DFT results

Task: estimate the Boltzmann equation in PET-MAD, on a structure that the potential relaxed and DFT didn't result for MgNaSbO$_4$ (Imma) (temperature: 300).
Answer: orientationally averaged κ$_{ph}$ at T = 300 K from the BTE with MLIP force constants 10.01 W/m-K, BTE-calculated κ$_{latt}$ in the direction of easiest heat flow at 300 K (ML interatomic potential) 16.24 W/m-K, min. principal κ$_L$ (300 K, BTE, MLIP) 6.56 W/m-K, max-to-min anisotropy ratio of the phonon thermal conductivity at 300 K from BTE calculations with a machine-learned force field 2.48, direction-averaged LTC in the isotopically pure limit at 300 K (MLP-based phonon BTE) 10.08 W/m-K and mode-averaged relative phonon linewidth ⟨Γ/ω⟩ (MLFF + BTE, 300 K) 1.6 %

Task: estimate the DFT (r2SCAN) result for PbCuLi$_2$ (F-43m).
Answer: heat of formation -0.24 eV atom⁻¹

Q: What does DFT (r2SCAN) give for HB$_4$O$_5$F$_3$ (P1)?
A: The net magnetic moment μ is 0.00 μB/atom.

Task: estimate the r²SCAN+rVV10 result for GeBr$_5$Cl (P1).
Answer: density 3.61 g/cm^3, decomposition energy ΔE$_d$ (compound minus competing phases) 83 meV per atom and E$_{coh}$ per atom 2.29 eV atom⁻¹

Task: estimate the DFT (r2SCAN) result for Be$_2$RuNi$_2$ (I4/mmm) (remark: the magnetic order is undecided).
Answer: net magnetic moment μ 0.33 μB/atom

Task: estimate the G0W0@r²SCAN result for ScPS4 (P4/nbm).
Answer: smallest vertical quasi-particle gap at the G₀W₀ level with an r²SCAN reference 2.61 eV and offset of the smallest direct gap above the band gap in G0W0 starting from r2SCAN 0.15 eV

Q: What does DFT (r2SCAN) give for WZn$_3$N$_4$ (P-43m)?
A: The m$_e$* is 0.92 m₀.

Task: estimate the DFT-LDA result for SnZrCu$_2$ (P6$_3$/mmc).
Answer: heat of formation -0.34 eV atom⁻¹

Q: What does DFT (r2SCAN) give for BaTiP$_2$O$_8$ (C2/m)?
A: The atomic volume is 13.9 A^3/atom.

Task: estimate the hybrid DFT (HSE06) result for TiPtS$_4$ (P-3m1).
Answer: calculated bandgap energy 0.91 eV

Q: What does r²SCAN+rVV10 give for Ba2CrN3 (P-1)?
A: The density is 5.77 g/cm^3 and the E$_{coh}$ per atom is 4.88 eV atom⁻¹.

Q: What does hybrid DFT (HSE06) give for WCaP$_2$ (P6$_3$/mmc)?
A: The calculated bandgap energy is 0.00 eV.

Task: estimate the r²SCAN+rVV10 result for EuTe2 (P4/nmm).
Answer: atomic volume 30.9 A^3/atom

Task: estimate the DFT (r2SCAN) result for Y2HfZrSb2 (P-4m2) (remark: the magnetic order is undecided).
Answer: maximum magnetic moment on an individual atom 0.11 μ_B, magnetization 0.06 T, absolute spin polarisation at the Fermi level 20 % and energy change from FM to the most stable non-FM ordering 1.5 meV per magnetic atom

Q: What does DFT (r2SCAN) give for AlMo (P4/mmm)?
A: The density is 6.72 g/cm^3, the E$_{coh}$ per atom is 4.69 eV atom⁻¹ and the D(E$_F$) is 0.606 per eV per atom.

Task: estimate the r²SCAN+rVV10 result for Nb$_2$LiS$_4$ (R-3m).
Answer: net magnetic moment μ 0.00 μB/atom